Computed values

Formula, Space group, Case, Theory, Result, measured
Mg2HgS3, No. 36, -, r2SCAN+rVV10, theoretical density 4.08 g cm⁻³; formation energy ΔEcp relative to the most competing phases 53 meV per atom; crystal binding energy relative to isolated atoms 3.43 eV per atom, -
ScH2Br, Pca21, -, DFT (r2SCAN), theoretical density 3.29 g cm⁻³; formation energy ΔEcp relative to the most competing phases 44 meV per atom; crystal binding energy relative to isolated atoms 3.52 eV per atom, -
CuNbMo2Se6, No. 193, -, r2SCAN+rVV10, V/N 19.3 Å^3/atom, -
MgZr2TiN4, No. 131, -, DFT (r2SCAN), theoretical density 5.85 g cm⁻³; formation energy ΔEcp relative to the most competing phases 39 meV per atom; crystal binding energy relative to isolated atoms 6.38 eV per atom; DOS at the Fermi level 0.21 per eV per atom, -
Ti6Sn4W3MoO32, No. 1, -, DFT (r2SCAN), theoretical direct band gap 2.02 eV; theoretical fundamental gap including spin–orbit effects 2.02 eV, -
Y2Bi12PtRuO24, No. 1, -, hybrid DFT (HSE06), theoretical energy band gap 1.67 eV, -
ScTi2Mo2Tc2(01-12) surface, No. 166, -, DFT (r2SCAN), E_surf 2.51 J/m², -
ordered In0.8Ga0.2Te, No. 63, -, hybrid DFT (HSE06), theoretical energy band gap 1.02 eV, -
Cs2Cu3O4(100) surface, No. 12, -, r2SCAN+U+rVV10, work function Φ 1.36 eV, -
Ruddlesden-Popper Sr2TiO4, -, -, hybrid DFT (HSE06), theoretical direct band gap 3.76 eV; theoretical density 5.05 g cm⁻³; formation energy ΔEcp relative to the most competing phases -11 meV per atom, density = 4.7 g/cm³
TaCoPtZn, No. 216, elements: metals, DFT (r2SCAN), minimum site-exchange energy of two unlike atoms 0.84 eV, -
ScZrBi2, Pmma, -, r2SCAN+rVV10, net spin moment 0.00 μB per atom, -
double perovskite Ba2CaWO6, No. 225, -, DFT (r2SCAN), modulus of rigidity (G) 71 GPa; Young's modulus (Y) 179 GPa, -
KCu2BS3, No. 62, phosphorus dopant on a sulfur site, "the study of a defect (r2SCAN, against HSE06's band edges)", "defect formation energy E_f (EF at midgap, most favorable chemical potentials) 1.17 eV", -
Sr3P2O, R-3c, -, DFT (r2SCAN), bulk modulus 57 GPa, -
Ca4LaAsTe4, No. 87, -, r2SCAN+rVV10, V/N 31.4 Å^3/atom, -
HfAl2, No. 194, spin polarisation off, DFT (r2SCAN), V/N 17.0 Å^3/atom, -
Ta2WAu2, I4/mmm, -, optB86b-vdW, V/N 17.0 Å^3/atom, -
SrPd9Hg2, No. 139, -, DFT (r2SCAN), theoretical density 11.82 g cm⁻³; formation energy ΔEcp relative to the most competing phases 79 meV per atom; crystal binding energy relative to isolated atoms 3.52 eV per atom; DOS at the Fermi level 0.95 per eV per atom, -
ZrRe2, No. 166, -, DFT (r2SCAN), theoretical density 14.77 g cm⁻³; formation energy ΔEcp relative to the most competing phases 14 meV per atom; crystal binding energy relative to isolated atoms 7.32 eV per atom; DOS at the Fermi level 0.93 per eV per atom, -
AgMnS2, No. 122, -, DFT (r2SCAN), formation energy from the elements -0.56 eV per atom, -
Ta17SbN30, Amm2, -, DFT (r2SCAN), theoretical density 9.74 g cm⁻³; formation energy ΔEcp relative to the most competing phases 41 meV per atom; crystal binding energy relative to isolated atoms 7.03 eV per atom, -
Sc15Mg6B18F2, P31m, -, DFT (r2SCAN), formation energy from the elements -0.84 eV per atom, -
GaSeI, R3m, -, r2SCAN+D4, V/N 30.1 Å^3/atom, -